{"compound": "melilite Sr2CoSi2O7(110)", "system": "outermost layer a half layer of Co, subsurface 2 O, from the bulk band edges", "method": "r2SCAN+U", "VBM depth below vacuum [eV]": 5.06}
{"compound": "stannite Cu2CdSnS4(110)", "system": "outermost layer CdSnS2, subsurface Cu2S2, from the bulk band edges", "method": "HSE06", "VBM depth below vacuum [eV]": 5.52}
{"compound": "CrSb(PO4)2(010)", "space_group": "P2_1/m, monoclinic", "system": "outermost layer 2 O, subsurface CrSbP2O4, from the bulk band edges", "method": "r2SCAN+U", "VBM depth below vacuum [eV]": 7.60}
{"compound": "Ca2CuFeO3S(100)", "space_group": "P4/nmm, tetragonal", "system": "outermost layer Ca2CuFeO3S, subsurface Ca2CuFeO3S, from the bulk band edges", "method": "HSE06", "VBM depth below vacuum [eV]": 4.34}
{"compound": "CaMoF6", "space_group": "R-3", "system": "(0001) surface, ending in half a plane of Ca over 3 F, from the bulk band edges", "method": "r2SCAN+U", "VBM depth below vacuum [eV]": 7.70}
{"compound": "Mg6MnS8(110)", "space_group": "Fm-3m, cubic", "system": "outermost layer a half layer of S, subsurface a half layer of Mg, a half layer of S and Mg2MnS4, from the bulk band edges", "method": "HSE06", "VBM depth below vacuum [eV]": 6.19}
{"compound": "huntite-type YAl3(BO3)4(11-23)", "system": "outermost layer 2 O (out of 3 O), subsurface B, Al (out of Al2BO), a half layer of O, a half layer of O, Al, a half layer of B, O (out of YO), a half layer of O and 3 O, from the bulk band edges", "method": "HSE06", "VBM depth below vacuum [eV]": 8.61}
{"compound": "HgCdSe2", "space_group": "Cm", "system": "(010) surface, ending in HgCdSe2 over HgCdSe2, from the bulk band edges", "method": "HSE06", "VBM depth below vacuum [eV]": 5.97}
{"compound": "RuSeS", "space_group": "P213", "system": "(111) surface, ending in 3 Se over S, from the bulk band edges", "method": "HSE06", "VBM depth below vacuum [eV]": 6.90}
{"compound": "TmBi2O4Br(102)", "space_group": "P4/mmm, tetragonal", "system": "outermost layer O, subsurface O and Bi, from the bulk band edges", "method": "HSE06", "remark": "4f levels left out", "VBM depth below vacuum [eV]": 6.31}
{"compound": "K2PdP2", "space_group": "Cmcm", "system": "(010) surface, ending in K over 2 P, from the bulk band edges", "method": "r2SCAN+rVV10", "remark": "The ionisation energy lies outside the usual range, so it may be wrong", "VBM depth below vacuum [eV]": 1.73}
{"compound": "Mg2TaN3(131)", "space_group": "C2/m, monoclinic", "system": "outermost layer Mg2TaN3, subsurface Mg2TaN3, from the bulk band edges", "method": "HSE06", "VBM depth below vacuum [eV]": 4.90}